Relaxed structures from a DFT study of these cases:
- an N vacancy with added 2 H near the interface of Si3N4 on the polar faces of Al0.25Ga0.75N
- an N vacancy near the interface of Si3N4 on the polar faces of Al0.25Ga0.75N

They can include metastable forms and reference structures, such as a clean host or a free molecule. Learned potentials proposed many of the starting structures, and made any amorphous part.

A periodic cell (Al20Ga55H23N145Si50, charge +2, net moment 1 μB), relaxed in r2SCAN:
293
Lattice="11.4786 0 0 -0.4415 11.4701 0 -0.3003 -0.2072 23.7841" pbc="T T T"
H 7.273 10.315 0.017
N 10.192 1.199 0.472
N 0.037 6.631 0.541
N 9.171 4.408 0.679
N 6.987 1.981 0.784
N 3.83 2.714 0.834
N 0.746 3.521 0.838
N 6.087 5.027 0.767
N 2.121 8.898 0.84
N 10.558 9.68 0.82
N 4.303 11.078 0.773
N 1.632 0.416 0.948
N 8.301 7.37 0.92
N 5.241 8.042 0.911
N 3.096 5.804 0.952
N 7.465 10.421 1.002
Ga 8.738 2.498 1.237
Ga 10.136 7.858 1.33
Al 9.246 10.967 1.309
Ga 6.534 0.277 1.418
Ga 3.357 0.892 1.432
Al 0.4 1.678 1.351
Ga 5.685 3.189 1.394
Ga 10.948 4.872 1.399
Ga 7.832 5.571 1.444
Al 4.76 6.269 1.448
Ga 1.787 7.05 1.371
Al 0.835 10.187 1.409
Ga 2.575 4.095 1.454
Ga 6.983 8.632 1.54
Ga 3.898 9.33 1.491
N 9.223 10.938 3.232
N 0.352 1.755 3.272
N 8.787 2.516 3.254
N 10.961 4.846 3.315
N 10.098 7.843 3.296
N 0.854 10.076 3.325
N 6.523 0.205 3.37
N 3.486 0.954 3.382
N 5.657 3.321 3.357
N 2.57 4.055 3.406
N 7.822 5.547 3.372
N 4.82 6.329 3.374
N 1.729 7.113 3.375
N 3.891 9.321 3.421
N 6.945 8.613 3.454
Ga 1.679 0.445 3.908
Ga 10.093 1.242 3.934
Ga 6.993 2.013 3.918
Ga 9.199 4.286 3.946
Al 3.036 5.829 3.914
Ga 10.542 9.65 3.923
Ga 3.897 2.753 3.978
Ga 0.8 3.517 3.959
Al 6.083 5.056 3.967
Ga -0.037 6.61 3.986
Ga 8.328 7.343 3.972
Al 5.21 8.079 4.006
Al 2.131 8.856 3.991
Ga 7.452 10.436 3.959
Ga 4.339 11.144 4.024
N 1.687 0.46 5.893
N 10.093 1.227 5.897
N 6.984 1.958 5.9
N 3.889 2.75 5.929
N 0.769 3.544 5.925
N 9.25 4.301 5.91
N 6.102 5.042 5.861
N 2.99 5.845 5.851
N 8.331 7.361 5.924
N 5.184 8.131 5.894
N 2.155 8.853 5.903
N 10.53 9.652 5.888
N 7.418 10.458 5.922
N -0.037 6.561 5.951
N 4.362 11.131 5.984
Al 6.54 0.216 6.517
Ga 3.446 0.964 6.55
Ga 0.381 1.737 6.548
Ga 8.756 2.496 6.498
Ga 5.663 3.254 6.517
Ga 2.565 4.051 6.508
Al 10.982 4.804 6.515
Ga 7.868 5.554 6.482
Ga 4.766 6.319 6.498
Al 1.716 7.096 6.487
Ga 10.111 7.875 6.52
Ga 6.966 8.649 6.485
Al 3.884 9.37 6.511
Ga 0.826 10.148 6.538
Ga 9.206 10.918 6.53
N 6.529 0.218 8.431
N 10.995 4.799 8.43
N 7.823 5.551 8.442
N 1.718 7.096 8.394
N 6.932 8.632 8.447
N 3.909 9.332 8.41
N 3.412 1 8.525
N 0.413 1.701 8.536
N 8.754 2.5 8.454
N 5.624 3.279 8.488
N 2.608 4.007 8.482
N 4.82 6.313 8.469
N 10.1 7.913 8.494
N 0.835 10.194 8.536
N 9.207 10.917 8.501
Ga 9.205 4.301 8.994
Al 6.089 5.025 9.019
Ga -0.039 6.607 9.019
Ga 8.296 7.369 8.959
Al 5.203 8.089 9.003
Ga 4.301 11.138 9.047
Ga 10.085 1.24 9.103
Ga 6.974 1.997 9.076
Al 3.891 2.752 9.086
Ga 0.847 3.512 9.117
Ga 3.021 5.81 9.075
Ga 2.147 8.863 9.104
Ga 7.418 10.419 9.065
Al 1.714 0.457 9.168
Ga 10.553 9.705 9.166
N 9.209 4.315 10.944
N 6.124 4.994 10.933
N 8.312 7.386 10.913
N 5.185 8.08 10.899
N 3.894 2.762 10.997
N 2.971 5.838 11.035
N -0.035 6.669 10.996
N 7.422 10.416 11.036
N 4.253 11.051 10.998
N 1.68 0.452 11.112
N 10.063 1.3 11.058
N 7.038 1.982 11.061
N 0.818 3.501 11.135
N 2.168 8.81 11.084
N 10.537 9.746 11.289
Ga 7.868 5.599 11.426
Ga 10.982 4.861 11.5
Ga 4.785 6.27 11.547
Ga 10.054 7.917 11.485
Ga 6.931 8.622 11.515
Ga 6.452 0.17 11.58
Al 8.778 2.578 11.569
Ga 5.659 3.214 11.616
Al 3.915 9.275 11.586
Ga 3.477 0.969 11.699
Al 0.345 1.71 11.657
Al 1.699 7.076 11.671
Ga 2.606 4.054 11.776
Ga 9.101 11.048 11.768
Ga 0.951 10.121 11.883
H 0.202 1.531 13.235
H 3.788 1.143 13.297
N 6.069 -0.014 13.408
N 8.918 2.988 13.384
N 10.772 5.257 13.442
N 6.86 8.322 13.411
N 8.086 5.84 13.476
N 5.099 6.076 13.462
N 1.545 7.083 13.565
N 4.042 8.704 13.555
N 5.554 3.138 13.703
N 2.946 4.288 13.651
H 10.493 7.777 13.652
N 9.003 0.02 13.798
H 7.11 5.657 13.767
N 1.534 9.793 13.823
H 6.532 3.329 13.942
H -0.073 4.528 13.881
Si 9.187 4.572 13.949
Si 8.319 7.62 13.913
H 4.289 9.64 13.927
Si 5.421 7.635 14.062
Si 4.543 4.631 14.214
Si 0.009 6.749 14.198
H 0.421 2.666 14.269
Si 2.418 8.362 14.341
Si 5.526 1.32 14.414
H 9.306 11.01 14.358
Si 6.931 11.214 14.478
Si 8.806 1.741 14.564
N 0.519 3.434 14.952
N 7.219 1.409 15.107
Si 2.164 3.895 15.114
Si 0.887 10.607 15.113
N 1.501 0.815 15.36
N 10.659 10.637 15.527
N 9.198 4.359 15.606
N 8.535 7.96 15.61
N 10.078 1.849 15.75
N 3.356 2.732 15.693
N 4.628 0.446 15.761
N 5.709 7.662 15.757
N 6.581 10.196 15.772
N 4.713 4.824 15.936
N -0.344 6.775 15.884
Si 10.609 3.459 16.03
N 2.825 8.05 16.015
Si -0.127 0.803 16.13
Si 2.999 1.174 16.145
H 9.081 5.147 16.235
N 1.951 5.249 16.24
Si 7.05 8.626 16.28
Si 9.833 7.603 16.733
N 1.292 10.031 16.746
Si 4.528 3.332 16.838
Si 4.389 7.93 16.774
Si 5.26 10.874 16.785
H 6.415 2.06 16.916
Si 0.518 5.72 17.048
Si 3.45 5.391 17.053
Si -0.359 10.208 17.16
N 4.254 9.576 17.395
N 11.074 4.196 17.469
Si 2.513 9.171 17.466
N 5.684 2.353 17.569
H 6.81 6.04 17.667
N -0.158 0.324 17.849
N 2.572 1.36 17.785
N 10.312 8.915 17.783
N 9.389 6.44 17.896
N 6.852 0.124 18.022
N 3.484 4 18.043
N 4.067 6.693 17.95
N 7.112 8.766 17.986
H 2.038 0.617 18.209
N 0.607 6.741 18.447
H 8.706 2.138 18.57
Si 7.923 5.99 18.63
Si 7.377 10.366 18.729
Si 2.664 2.733 18.799
Si 10.053 3.874 18.922
Si 5.909 1.278 19.012
N 9.635 2.2 18.976
N 8.354 4.431 19.182
Si 10.557 6.507 19.212
N 2.102 8.847 19.187
Si 10.358 0.683 19.285
N 8.982 10.667 19.349
Si 10.108 9.292 19.497
Si 6.504 8.124 19.565
Si 4.277 6.274 19.684
N 4.975 -0.064 19.802
N 1.291 3.029 19.823
Si 1.603 7.268 19.811
N 10.923 4.977 19.924
N 3.817 2.299 19.968
N 5.423 4.901 20.011
N 2.564 5.86 20.127
N 7.5 6.857 20.08
N 4.895 7.924 20.113
N 6.404 2.481 20.221
N 9.892 7.762 20.152
N 6.64 9.752 20.157
Si 7.108 4.053 20.292
N 2.138 0.32 20.357
N -0.031 9.888 20.442
Si 1.716 10.066 20.437
Si 1.121 4.653 20.476
Si 3.772 0.739 20.65
Si 4.895 3.368 20.612
Si 4.78 9.737 20.653
Si 1.123 1.594 20.913
N 10.985 0.931 20.995
H -0.394 10.699 20.963
Si 8.693 7.366 21.318
N 0.699 7.37 21.416
H 0.159 8.235 21.377
N 3.137 9.878 21.523
Si 7.259 10.092 21.765
N 8.364 0.281 22.003
N 7.345 4.327 22.029
N 0.767 4.829 22.183
N 9.545 6.029 22.211
N 8.205 8.743 22.16
H 7.558 0.827 22.331
N 4.07 0.942 22.327
N 4.506 3.647 22.265
N 5.53 10.147 22.251
Si 9.801 1.255 22.376
N 1.664 2.296 22.395
N 10.104 3.035 22.374
H 5.464 6.141 22.391
Si -0.167 6.243 22.507
Si 8.954 4.404 22.688
Si 5.76 4.753 22.798
Si 4.05 10.827 22.809
Si 3.421 2.412 22.898
Si 0.365 3.349 22.899
H 1.896 8.671 23.603
H 10.208 9.449 23.58
H 7.943 7.317 23.692
H 4.971 7.892 23.674

A periodic cell (Al20Ga55H23N145Si50, charge +3), relaxed in r2SCAN:
293
Lattice="11.4786 0 0 -0.4415 11.4701 0 -0.3003 -0.2072 23.7841" pbc="T T T"
H 7.321 10.299 0.015
N 10.19 1.196 0.474
N 0.032 6.632 0.555
N 9.165 4.405 0.68
N 6.988 1.984 0.772
N 3.831 2.718 0.828
N 0.74 3.519 0.85
N 6.084 5.031 0.762
N 2.124 8.899 0.841
N 10.562 9.68 0.825
N 4.299 11.091 0.756
N 1.634 0.418 0.945
N 3.097 5.807 0.948
N 8.303 7.372 0.927
N 5.244 8.047 0.909
N 7.471 10.421 1.005
Ga 8.736 2.497 1.243
Ga 10.136 7.862 1.343
Al 9.251 10.967 1.319
Ga 6.538 0.278 1.406
Ga 3.358 0.898 1.434
Al 0.401 1.675 1.359
Ga 5.688 3.189 1.394
Ga 10.942 4.871 1.408
Ga 7.831 5.575 1.446
Al 4.76 6.275 1.448
Ga 1.792 7.052 1.378
Al 0.841 10.189 1.413
Ga 2.576 4.099 1.456
Ga 6.985 8.633 1.545
Ga 3.903 9.338 1.484
N 9.236 10.94 3.238
N 0.362 1.756 3.275
N 8.796 2.518 3.252
N 10.969 4.85 3.32
N 10.109 7.846 3.304
N 0.867 10.079 3.328
N 6.536 0.209 3.361
N 3.499 0.958 3.381
N 5.67 3.324 3.353
N 2.582 4.058 3.407
N 7.832 5.55 3.372
N 4.831 6.332 3.373
N 1.741 7.116 3.379
N 3.904 9.326 3.415
N 6.956 8.616 3.457
Ga 1.692 0.449 3.906
Ga 10.102 1.246 3.937
Ga 7.005 2.016 3.919
Ga 9.207 4.288 3.948
Al 3.05 5.832 3.916
Ga 10.555 9.653 3.927
Ga 3.913 2.757 3.976
Ga 0.811 3.52 3.958
Al 6.095 5.059 3.967
Ga -0.025 6.613 3.99
Ga 8.339 7.345 3.974
Al 5.223 8.083 4.004
Al 2.146 8.86 3.989
Ga 7.462 10.439 3.958
Ga 4.355 11.148 4.019
N 1.709 0.465 5.891
N 10.11 1.234 5.898
N 7.006 1.964 5.901
N 3.915 2.756 5.927
N 0.789 3.548 5.924
N 9.269 4.304 5.908
N 6.125 5.046 5.86
N 3.013 5.849 5.855
N 8.352 7.363 5.925
N 5.206 8.134 5.893
N 2.179 8.857 5.904
N 10.55 9.655 5.893
N 7.437 10.462 5.92
N -0.016 6.565 5.957
N 4.387 11.136 5.982
Al 6.565 0.223 6.516
Ga 3.472 0.969 6.538
Ga 0.399 1.741 6.538
Ga 8.776 2.505 6.504
Ga 5.689 3.262 6.52
Ga 2.587 4.051 6.498
Al 10.998 4.806 6.511
Ga 7.891 5.556 6.485
Ga 4.795 6.322 6.496
Al 1.737 7.1 6.481
Ga 10.129 7.878 6.521
Ga 6.991 8.652 6.481
Al 3.911 9.374 6.505
Ga 0.849 10.154 6.526
Ga 9.223 10.925 6.525
N 6.564 0.228 8.434
N 11.019 4.802 8.428
N 7.858 5.553 8.441
N 1.747 7.1 8.398
N 6.966 8.635 8.443
N 3.944 9.339 8.409
N 3.447 1.008 8.515
N 0.438 1.703 8.526
N 8.784 2.514 8.464
N 5.662 3.289 8.496
N 2.636 4.005 8.476
N 4.858 6.317 8.472
N 10.128 7.916 8.503
N 0.869 10.201 8.529
N 9.232 10.925 8.498
Ga 9.233 4.314 9.024
Al 6.138 5.034 9.036
Ga 3.061 5.805 9.041
Ga -0.015 6.602 9.001
Ga 8.317 7.361 8.972
Al 5.244 8.095 8.996
Ga 4.338 11.151 9.031
Al 1.748 0.47 9.139
Ga 10.11 1.247 9.097
Ga 7.011 2.007 9.086
Al 3.93 2.758 9.072
Ga 0.867 3.513 9.096
Ga 2.183 8.873 9.075
Ga 10.581 9.716 9.139
Ga 7.447 10.418 9.064
N 8.352 7.383 10.913
N 5.233 8.092 10.894
N 3.941 2.767 10.988
N 9.263 4.33 10.974
N 6.178 5.014 10.953
N 3.007 5.826 11.012
N 0.007 6.669 11.006
N 7.454 10.416 11.041
N 4.294 11.066 10.985
N 1.728 0.469 11.087
N 10.098 1.3 11.054
N 7.082 1.995 11.083
N 0.844 3.494 11.113
N 2.212 8.816 11.085
N 10.581 9.757 11.269
Ga 10.088 7.923 11.417
Ga 11.034 4.869 11.532
Ga 4.826 6.284 11.52
Ga 6.989 8.613 11.528
Ga 6.494 0.181 11.58
Al 0.377 1.708 11.634
Al 8.832 2.593 11.59
Ga 5.706 3.24 11.617
Ga 7.918 5.608 11.559
Al 1.751 7.068 11.557
Al 3.973 9.294 11.556
Ga 3.524 0.979 11.677
Ga 2.627 4.033 11.708
Ga 0.984 10.157 11.813
Ga 9.133 11.055 11.755
H 0.265 1.48 13.213
H 3.834 1.157 13.289
H 9.639 8.039 13.317
N 6.073 -0.028 13.408
N 9.036 2.978 13.405
N 4.97 6.13 13.439
H 0.737 7.912 13.425
N 6.967 8.261 13.42
N 8.299 5.825 13.466
N 4.154 8.772 13.544
N 2.865 4.298 13.617
N 11.052 5.13 13.554
N 1.495 7.227 13.58
N 5.531 3.177 13.709
N 9.014 0.014 13.798
H 0.035 4.228 13.764
H 4.458 9.724 13.848
N 1.583 9.811 13.813
H 6.491 3.427 13.974
Si 9.287 4.579 13.981
Si 8.351 7.443 13.987
Si 5.5 7.617 14.045
Si 4.497 4.667 14.162
Si 5.531 1.327 14.4
H 0.395 2.444 14.36
Si 2.581 8.502 14.352
H 9.303 10.989 14.354
Si 6.943 11.217 14.474
Si 8.824 1.736 14.565
Si 0.616 6.148 14.666
Si 2.153 3.705 15.036
N 7.22 1.424 15.081
N 0.535 3.2 15.05
Si 0.894 10.557 15.129
N 1.516 0.746 15.383
N 3.369 2.672 15.647
N 9.261 4.316 15.638
N 10.677 10.572 15.551
N 8.548 7.914 15.654
N 4.641 0.427 15.763
N 10.043 1.762 15.816
N 5.745 7.645 15.753
N 6.598 10.193 15.769
N 4.575 4.865 15.886
N -0.338 6.741 15.944
N 1.73 5.301 15.961
N 2.87 7.997 15.977
Si 10.605 3.358 16.089
Si -0.126 0.743 16.157
Si 3.013 1.12 16.156
H 9.101 5.086 16.276
Si 7.079 8.621 16.279
Si 4.43 3.384 16.821
Si 9.83 7.582 16.765
Si 4.427 7.923 16.761
N 1.316 9.956 16.753
Si 5.277 10.869 16.778
H 6.339 2.173 16.914
Si 3.318 5.476 16.928
Si 0.383 5.651 17.169
Si -0.331 10.158 17.188
N 4.265 9.558 17.381
N 11.077 4.114 17.531
Si 2.541 9.134 17.512
N 5.59 2.415 17.57
H 6.833 6.03 17.653
N 2.541 1.368 17.773
N 10.331 8.876 17.817
N -0.138 0.275 17.875
N 3.23 4.062 17.903
N 9.417 6.406 17.931
N 3.973 6.698 17.918
N 6.838 0.15 18.013
N 7.112 8.775 17.985
H 2.025 0.62 18.214
N 0.612 6.692 18.505
H 8.711 2.089 18.556
Si 7.925 5.971 18.64
Si 7.36 10.377 18.729
Si 2.576 2.753 18.775
Si 5.868 1.296 18.991
N 9.621 2.159 19.002
Si 10.03 3.832 18.989
N 8.34 4.404 19.19
N 2.092 8.826 19.21
Si 10.359 0.651 19.308
Si 10.543 6.496 19.282
N 8.969 10.649 19.355
Si 10.097 9.281 19.52
Si 6.497 8.124 19.559
Si 4.251 6.264 19.664
N 4.936 -0.049 19.766
N 1.24 3.018 19.84
N 3.782 2.345 19.905
N 5.392 4.894 19.95
Si 1.605 7.254 19.867
N 10.898 4.957 19.963
N 7.489 6.851 20.076
N 4.879 7.916 20.073
N 6.611 9.759 20.147
N 6.367 2.476 20.211
N 2.564 5.847 20.165
N 9.875 7.761 20.188
N 2.119 0.327 20.345
Si 7.088 4.033 20.292
Si 1.706 10.071 20.449
Si 1.102 4.64 20.512
N -0.038 9.877 20.46
Si 3.748 0.779 20.613
Si 4.863 3.384 20.596
Si 4.758 9.748 20.64
Si 1.1 1.583 20.933
N 10.972 0.908 21.016
H -0.404 10.681 20.992
Si 8.663 7.361 21.34
N 0.685 7.361 21.438
H 0.154 8.232 21.396
N 3.121 9.877 21.519
Si 7.23 10.101 21.761
N 8.346 0.282 22.007
N 7.327 4.321 22.02
N 4.484 3.66 22.248
N 0.752 4.827 22.209
N 9.525 6.027 22.225
N 8.163 8.743 22.159
N 5.506 10.161 22.231
H 7.542 0.827 22.343
N 4.059 0.961 22.289
Si 9.784 1.246 22.394
N 1.652 2.298 22.4
N 10.091 3.028 22.374
H 5.456 6.137 22.368
Si -0.185 6.24 22.537
Si 8.938 4.396 22.693
Si 5.747 4.753 22.799
Si 4.033 10.846 22.793
Si 3.41 2.42 22.896
Si 0.349 3.342 22.916
H 1.897 8.67 23.603
H 10.218 9.453 23.584
H 7.944 7.32 23.7
H 4.977 7.896 23.672

A periodic cell (Al20Ga55H23N145Si50, charge +3), relaxed in r2SCAN:
293
Lattice="11.4786 0 0 -0.4415 11.4701 0 -0.3003 -0.2072 23.7841" pbc="T T T"
H 7.32 10.306 0.021
N 10.188 1.207 0.478
N 0.031 6.643 0.556
N 9.163 4.417 0.683
N 6.986 1.993 0.779
N 3.829 2.728 0.831
N 6.082 5.04 0.765
N 2.123 8.909 0.845
N 10.56 9.691 0.829
N 4.296 11.1 0.761
N 1.632 0.428 0.949
N 0.738 3.53 0.851
N 8.301 7.383 0.932
N 5.242 8.057 0.915
N 3.096 5.817 0.954
N 7.469 10.43 1.012
Ga 8.734 2.507 1.246
Ga 10.134 7.872 1.346
Al 9.249 10.977 1.324
Ga 6.535 0.287 1.411
Ga 3.356 0.908 1.438
Al 0.4 1.686 1.361
Ga 5.686 3.199 1.397
Ga 10.941 4.882 1.409
Ga 1.789 7.062 1.379
Al 0.839 10.199 1.416
Ga 2.574 4.108 1.459
Ga 7.829 5.584 1.45
Al 4.759 6.285 1.452
Ga 3.901 9.348 1.489
Ga 6.983 8.642 1.552
N 9.233 10.948 3.244
N 0.361 1.765 3.279
N 8.795 2.526 3.256
N 10.968 4.858 3.322
N 10.106 7.855 3.308
N 0.865 10.088 3.332
N 6.534 0.217 3.367
N 3.497 0.967 3.386
N 5.667 3.332 3.358
N 2.58 4.065 3.41
N 7.83 5.559 3.377
N 4.829 6.341 3.379
N 1.739 7.125 3.382
N 3.903 9.335 3.422
N 6.954 8.624 3.465
Ga 1.69 0.457 3.912
Ga 10.102 1.254 3.941
Ga 7.003 2.024 3.921
Ga 9.206 4.296 3.95
Al 3.047 5.84 3.917
Ga 10.554 9.661 3.932
Ga 3.909 2.765 3.982
Ga 0.809 3.528 3.962
Al 6.093 5.067 3.971
Ga -0.027 6.621 3.992
Ga 8.338 7.354 3.98
Al 5.22 8.091 4.012
Al 2.144 8.869 3.993
Ga 7.46 10.447 3.964
Ga 4.352 11.156 4.026
N 1.708 0.472 5.898
N 10.11 1.24 5.903
N 7.005 1.97 5.905
N 3.911 2.761 5.934
N 0.788 3.554 5.928
N 9.268 4.31 5.91
N 6.122 5.052 5.865
N 3.01 5.855 5.856
N 8.35 7.371 5.934
N 5.203 8.141 5.904
N 2.176 8.865 5.906
N 10.55 9.663 5.899
N 7.435 10.468 5.931
N -0.018 6.572 5.958
N 4.385 11.143 5.99
Al 6.562 0.23 6.521
Ga 3.469 0.975 6.548
Ga 0.4 1.747 6.546
Ga 8.775 2.512 6.506
Ga 5.687 3.267 6.521
Ga 2.584 4.059 6.506
Al 10.999 4.813 6.514
Ga 7.889 5.561 6.485
Ga 4.787 6.326 6.499
Al 1.736 7.108 6.483
Ga 10.132 7.885 6.526
Ga 6.988 8.659 6.489
Al 3.905 9.383 6.513
Ga 0.849 10.16 6.536
Ga 9.224 10.932 6.529
N 6.561 0.234 8.443
N 11.021 4.806 8.429
N 7.856 5.556 8.442
N 1.747 7.11 8.392
N 3.937 9.347 8.418
N 3.446 1.011 8.53
N 0.439 1.706 8.536
N 8.784 2.519 8.466
N 5.659 3.293 8.498
N 2.634 4.012 8.483
N 4.849 6.319 8.476
N 10.132 7.922 8.51
N 6.963 8.64 8.463
N 0.869 10.206 8.538
N 9.232 10.932 8.504
Ga 9.237 4.319 9.022
Al 6.132 5.038 9.03
Ga -0.004 6.604 9.01
Ga 8.326 7.359 8.96
Al 5.227 8.096 8.989
Ga 4.336 11.153 9.044
Ga 10.111 1.255 9.102
Ga 7.01 2.015 9.089
Al 3.927 2.765 9.076
Ga 0.865 3.518 9.106
Ga 3.044 5.817 9.059
Ga 2.174 8.872 9.102
Ga 10.584 9.726 9.149
Ga 7.449 10.433 9.06
Al 1.746 0.471 9.159
N 6.173 5.018 10.945
N 8.363 7.38 10.918
N 5.22 8.089 10.896
N 3.941 2.772 10.995
N 9.263 4.337 10.971
N 2.985 5.844 11.021
N 0.011 6.669 10.998
N 4.302 11.067 11.009
N 1.731 0.467 11.116
N 10.097 1.307 11.06
N 7.085 1.999 11.085
N 0.841 3.497 11.121
N 2.208 8.82 11.093
N 7.457 10.417 11.057
N 10.578 9.765 11.279
Ga 10.118 7.926 11.396
Ga 6.986 8.601 11.409
Ga 11.037 4.878 11.542
Ga 7.914 5.602 11.541
Ga 4.802 6.271 11.507
Ga 6.501 0.191 11.597
Al 0.378 1.713 11.649
Al 8.834 2.602 11.592
Ga 5.708 3.245 11.618
Al 3.957 9.292 11.575
Ga 3.528 0.986 11.66
Ga 2.621 4.049 11.717
Al 1.725 7.089 11.676
Ga 9.142 11.064 11.767
Ga 0.987 10.138 11.872
H 0.242 1.482 13.224
H 3.944 1.2 13.323
H 9.611 8.097 13.342
N 6.112 -0.012 13.428
N 9.026 3.018 13.4
N 5.011 6.093 13.425
N 6.94 8.252 13.41
N 11.023 5.177 13.543
N 8.264 5.851 13.463
N 2.897 4.251 13.611
N 1.615 7.144 13.575
N 4.123 8.75 13.558
N 5.546 3.183 13.697
N 9.008 0.061 13.823
H 0.021 4.291 13.808
H 6.92 9.205 13.774
N 1.585 9.836 13.813
H 4.398 9.685 13.918
H 6.505 3.414 13.977
Si 9.288 4.617 13.972
Si 8.405 7.431 14.016
Si 5.397 7.569 14.079
Si 4.504 4.637 14.163
H 0.393 2.475 14.348
Si 2.483 8.435 14.319
Si 5.454 1.337 14.366
H 9.308 11.054 14.385
Si 6.95 11.336 14.54
Si 8.816 1.803 14.583
Si 0.614 6.274 14.59
N 0.529 3.24 15.028
Si 2.15 3.742 15.042
N 7.204 1.499 15.114
Si 0.886 10.578 15.12
N 1.504 0.773 15.38
N 10.663 10.602 15.547
N 9.256 4.347 15.628
N 3.365 2.686 15.658
N 8.528 7.937 15.661
N 6.6 10.199 15.749
N 4.623 0.429 15.76
N 10.043 1.802 15.82
N 5.725 7.669 15.756
N 4.582 4.87 15.884
N -0.342 6.773 15.929
N 1.743 5.315 15.98
N 2.84 8.022 15.99
Si 10.61 3.397 16.08
Si -0.132 0.772 16.155
Si 2.997 1.136 16.162
H 9.094 5.107 16.277
Si 7.064 8.632 16.312
Si 4.434 3.392 16.828
Si 9.839 7.603 16.765
Si 4.393 7.936 16.767
N 1.3 9.99 16.751
Si 5.252 10.876 16.778
H 6.33 2.166 16.902
Si 3.312 5.48 16.927
Si 0.398 5.678 17.139
Si -0.345 10.187 17.183
N 4.254 9.569 17.386
N 11.074 4.146 17.523
Si 2.517 9.149 17.495
N 5.59 2.415 17.569
H 6.823 6.052 17.658
N 2.532 1.379 17.78
N 10.319 8.903 17.814
N -0.151 0.3 17.874
N 3.248 4.071 17.916
N 9.405 6.43 17.924
N 3.977 6.701 17.918
N 6.827 0.149 18.004
N 7.101 8.787 17.999
H 2.013 0.633 18.221
H 8.71 2.114 18.546
N 0.605 6.712 18.492
Si 7.919 5.99 18.641
Si 7.352 10.392 18.738
Si 2.578 2.767 18.778
Si 5.864 1.307 18.989
N 9.616 2.182 19.003
Si 10.029 3.854 18.979
N 8.336 4.424 19.185
N 2.084 8.843 19.203
Si 10.351 0.672 19.308
Si 10.541 6.512 19.27
N 8.961 10.668 19.358
Si 10.091 9.299 19.52
Si 6.487 8.135 19.575
Si 4.245 6.273 19.662
N 4.934 -0.038 19.77
N 1.238 3.033 19.84
N 3.78 2.353 19.912
Si 1.598 7.269 19.856
N 5.39 4.905 19.955
N 10.894 4.975 19.96
N 7.485 6.865 20.081
N 4.87 7.926 20.079
N 6.368 2.487 20.209
N 2.556 5.861 20.159
N 9.871 7.775 20.182
N 6.606 9.772 20.155
N 2.115 0.339 20.348
Si 7.087 4.046 20.29
Si 1.7 10.083 20.446
Si 1.099 4.656 20.509
N -0.045 9.893 20.46
Si 3.744 0.788 20.617
Si 4.863 3.393 20.599
Si 4.75 9.759 20.645
Si 1.097 1.598 20.933
N 10.967 0.924 21.016
H -0.409 10.699 20.991
Si 8.664 7.375 21.34
N 0.681 7.375 21.434
H 0.148 8.245 21.393
N 3.115 9.889 21.52
Si 7.226 10.114 21.768
N 8.341 0.294 22.012
N 7.326 4.332 22.021
N 0.749 4.84 22.207
N 9.523 6.04 22.226
N 8.162 8.756 22.162
N 5.5 10.17 22.237
H 7.538 0.842 22.347
N 4.055 0.971 22.294
N 4.485 3.668 22.251
Si 9.781 1.259 22.395
N 1.65 2.31 22.401
N 10.089 3.041 22.378
H 5.455 6.147 22.374
Si -0.186 6.253 22.535
Si 8.937 4.409 22.694
Si 5.746 4.763 22.801
Si 4.027 10.856 22.798
Si 3.408 2.431 22.898
Si 0.348 3.355 22.916
H 1.896 8.681 23.608
H 10.215 9.464 23.589
H 7.941 7.329 23.705
H 4.977 7.907 23.678
